{"compound": "BaMgO2(0 0 1) slab", "space_group": "Pnma, #62", "system": "thickness t = 6.0 Å", "method": "vdW-DF", "remark": "doubtful: it includes the strain energy of another functional's geometry", "surface energy [J/m²]": 1.10}
{"compound": "In3GaTe2Se2", "space_group": "Pm", "method": "PET-OMat-S+D3(BJ) (machine-learned potential)", "formation energy [eV per atom]": -0.37}
{"compound": "V2GaC", "space_group": "P63/mmc", "system": "Zr substituting for Ga, 1 in 8", "method": "r²SCAN", "lattice constant a [Å]": 2.913, "lattice constant c [Å]": 13.06, "mean distance from the doped site to its 12 nearest neighbours [Å]": 2.866, "change in volume per atom [%]": 1.901}
{"compound": "CoFeSi(0 1 0) slab", "space_group": "Pnma, #62", "system": "thickness t = 3.7 Å", "method": "HSE", "net magnetic moment [μB per atom]": 1.55}
{"compound": "Ni7W6(10-11) slab", "space_group": "R-3m, #166", "system": "thickness t = 12.1 Å", "method": "HSE", "work function [eV]": 4.55}
{"compound": "PtAu4", "space_group": "I4/m", "method": "BEEF-vdW", "remark": "doubtful: it includes the strain energy of another functional's geometry", "formation energy [eV per atom]": 0.05}
{"compound": "Mg2SiO4 (dimagnesium silicate)", "space_group": "P-3m1, #164", "system": "Pd_Si, substitution level 1/6", "method": "r²SCAN", "lattice constant a [Å]": 5.977, "lattice constant c [Å]": 4.853, "mean distance from the doped site to its 4 nearest neighbours [Å]": 1.995, "change in volume per atom [%]": 2.178}
{"compound": "Ni5Si", "space_group": "Pmmn, #59", "method": "GGA-PBEsol", "longitudinal speed of sound in a polycrystal [km/s]": 6.396, "transverse speed of sound in a polycrystal [km/s]": 3.138, "elastic Debye temperature [K]": 481.4}
{"compound": "Cd5ZnSe5Te", "space_group": "Pmm2", "system": "Au substituting for Cd (site 5 of 5), 1 in 10", "method": "BEEF-vdW", "remark": "doubtful", "net spin moment of the cell [μB]": 0.406, "largest spin moment on one atom [μB]": 0.097}
{"compound": "HfSeTe", "space_group": "P1", "system": "neutral Hf vacancy (site 1 of 5), 30-atom cell, from the pure elements", "method": "PET-OMAD-S (machine-learned potential)", "remark": "doubtful: it includes the strain energy of another functional's geometry", "formation energy [eV]": 4.55}
{"compound": "GeHf(1 0 0) slab", "space_group": "Cmcm, #63", "system": "thickness t = 9.3 Å", "method": "GGA-PBEsol", "surface energy [J/m²]": 2.20}
{"compound": "VW3(1 1 0) slab", "space_group": "Fm-3m, #225", "system": "thickness t = 8.8 Å", "method": "r²SCAN", "remark": "doubtful", "density of states within about 0.2 eV of the Fermi level [states/eV per atom]": 0.650}
{"compound": "Rb3Mn2Br7", "space_group": "I4/mmm", "system": "(001) surface, 13.6 Å film", "method": "LDA", "remark": "not the ground state", "surface energy [J/m²]": 0.15}
{"compound": "Sc2Ga3AlN6", "space_group": "Cmmm", "method": "HSE", "computed smallest direct gap [eV]": 2.197}
{"compound": "layered perovskite SRO214", "method": "HISS", "computed band gap [eV]": 0.00}
{"compound": "Ba6PtSb2", "space_group": "P31m, #157", "system": "In_Sb, substitution level 1/6", "method": "r²SCAN", "substitution energy [eV]": 1.76}
{"compound": "V2CoNi5", "space_group": "I4/mmm", "method": "r²SCAN", "remark": "doubtful", "density [g/cm³]": 8.611, "mean distance to the nearest neighbour [Å]": 2.476, "lattice constant a [Å]": 4.951, "lattice constant c [Å]": 7.147, "mean distance from Co to its 12 nearest neighbours [Å]": 2.493, "mean distance from Ni to its 12 nearest neighbours [Å]": 2.493}
{"compound": "pyrite-type GeN2", "system": "Sn_Ge, substitution level 1/8", "method": "optB88-vdW", "computed widest gap near the Fermi level [eV]": 2.156, "computed gap between filled and empty levels [eV]": 2.156}
{"compound": "Hf3InN", "space_group": "Cmcm, #63", "system": "Sn_In, substitution level 1/6", "method": "HSE", "density of states within about 0.4 eV of the Fermi level [states/eV per atom]": 0.366}
{"compound": "face-centered cubic nickel(1 1 1) slab", "system": "thickness t = 14.0 Å", "method": "GGA-PBEsol", "work function [eV]": 5.21, "measured": "work function 5.35 eV (fcc, single crystal, (111) face, photoemission)"}
{"compound": "AgCo2NiF8", "system": "(010) film, about 10 Å thick (on the ordered crystal's own axes), with H for the outermost F", "method": "HISS", "net magnetic moment [μB per atom]": 0.60}
{"compound": "MgZnS2", "space_group": "Pnma", "system": "(010) surface, 9.1 Å film", "method": "HSE", "electron affinity [eV]": 3.10}
{"compound": "As3PSe6", "space_group": "Cm, #8", "method": "PET-OMat-S+D3(BJ) (machine-learned potential)", "volume [Å³ per atom]": 22.8}
{"compound": "ZrTe (zirconium monotelluride)", "system": "(110) surface slab, roughly 10 Å in thickness, outermost Te sites occupied by Se", "method": "GGA-PBEsol", "work function [eV]": 3.72}
{"compound": "Fe15GaGe4", "space_group": "P4/mmm, #123", "system": "Si_Ge (site 2 of 2), 25% Si doping", "method": "HSE", "density of states within about 0.4 eV of the Fermi level [states/eV per atom]": 0.337, "spin polarisation near the Fermi level [%]": -24.84, "net spin moment of the cell [μB]": 42.52, "largest spin moment on one atom [μB]": 3.050}
{"compound": "SnGeBi2Se5", "space_group": "Cm", "method": "GGA-PBEsol", "volume [Å³ per atom]": 27.7}
{"compound": "AuBr4Tl", "space_group": "C2/m, #12", "system": "Ga_Tl, 12.5% Ga doping", "method": "MN12-SX", "computed widest gap near the Fermi level [eV]": 1.777, "computed gap between filled and empty levels [eV]": 1.777}
{"compound": "At2Cs2ORb2(1 0 0) slab", "space_group": "I4/mmm, #139", "system": "thickness t = 8.5 Å", "method": "PET-MAD-S 1.6 (machine-learned potential)", "surface energy [J/m²]": 0.19}
{"compound": "BrSbTe", "space_group": "C2/m, #12", "system": "Va_Te^{0}, 36-atom supercell, elemental reference states", "method": "r²SCAN+D4+SOC", "remark": "doubtful: it includes the strain energy of another functional's geometry", "formation energy [eV]": 1.22}
{"compound": "AlNb2Ta(1 1 0) slab", "space_group": "P4/mmm, #123", "system": "thickness t = 9.5 Å", "method": "r²SCAN", "mean distance to the nearest neighbour [Å]": 2.767, "distance between the film's outermost nuclei [Å]": 7.775, "shortest distance between two atoms [Å]": 2.716}
{"compound": "S5Sb8SeTe6", "space_group": "Cm, #8", "method": "rev-vdW-DF2", "mean distance from Se to its 3 nearest neighbours [Å]": 2.848, "mean distance from S to its 3 nearest neighbours [Å]": 2.729}
{"compound": "In3Zn2", "system": "(100) surface slab, roughly 11 Å in thickness, outermost In sites occupied by Mg", "method": "EV93", "density of states within about 0.2 eV of the Fermi level [states/eV per atom]": 0.435}